Within DD-PBE0 on HSE06 geometries, Cl_C in 4H-SiC (4H polytype, charge 0, spin 1/2, on the hexagonal site of C, about Cs symmetry, nucleus: Cl with 3 Si at 2.20 to 2.51 Å, part of the defect, 2.51 Å from the atom with the most spin) (remark: the isotropic part lacks core polarization) is found to have an isotropic ³⁵Cl hyperfine coupling a of 41.9 MHz and an axial ³⁵Cl hyperfine coupling b (A∥ = a + 2b) of 2.19 MHz.
Within r²SCAN on HSE06 geometries, Cl on C's site in C (Fd-3m) (charge +1, spin 1, about C2v symmetry, nucleus: Cl with 4 C at 1.69 to 2.03 Å, part of the defect, 2.03 Å from the atom with the most spin) (remark: the isotropic part lacks core polarization; in a test radical the isotropic part was over 25% off the all-electron value) is found to have an isotropic ³⁵Cl hyperfine coupling a of 264 MHz and an axial ³⁵Cl hyperfine coupling b (A∥ = a + 2b) of -8.77 MHz.
Within PBEsol on HSE06 geometries, Cl on N's site in wurtzite AlN (P63mc) (charge -1, spin 1/2, about Cs symmetry, nucleus: Cl with 4 Al at 2.10 to 2.36 Å, part of the defect, 2.31 Å from the atom with the most spin) (remark: the isotropic part lacks core polarization; in a test radical the isotropic part was over 25% off the all-electron value) is found to have an isotropic ³⁵Cl hyperfine coupling a of -2.14 MHz and an axial ³⁵Cl hyperfine coupling b (A∥ = a + 2b) of 6.07 MHz.
Within DD-PBE0 on HSE06 geometries, S on Si's site next to interstitial Cl in diamond cubic Si (Fd-3m) (charge 0, spin 1/2, about Cs symmetry, nucleus: Cl with 1 Si at 2.09 Å, part of the defect, 2.76 Å from the atom with the most spin) (remark: the isotropic part lacks core polarization) is found to have an isotropic ³⁵Cl hyperfine coupling a of 73.2 MHz and an axial ³⁵Cl hyperfine coupling b (A∥ = a + 2b) of -1.39 MHz.
Within HSE06, Cl on As's site in zinc-blende GaAs (F-43m) (charge +1, spin 1/2, about C3v symmetry, nucleus: Cl with 3 Ga at 2.58 to 2.60 Å, part of the defect, 3.04 Å from the atom with the most spin) (remark: this charge is never the stable one; the isotropic part lacks core polarization; in a test radical the isotropic part was over 25% off the all-electron value) is found to have an isotropic ³⁵Cl hyperfine coupling a of 132 MHz and an axial ³⁵Cl hyperfine coupling b (A∥ = a + 2b) of 6.77 MHz.
Within HSE06, the Vac_Al–Cl_O pair in alpha-Al2O3 (charge +1, spin 1/2, about C1 symmetry, nucleus: Cl with 1 O at 1.67 Å and 2 Al at 2.55 to 2.57 Å, part of the defect, 2.26 Å from the atom with the most spin) (remark: the ground state is unsure; the isotropic part lacks core polarization; in a test radical the isotropic part was over 25% off the all-electron value) is found to have an isotropic ³⁵Cl hyperfine coupling a of 88.3 MHz and an axial ³⁵Cl hyperfine coupling b (A∥ = a + 2b) of 38.9 MHz.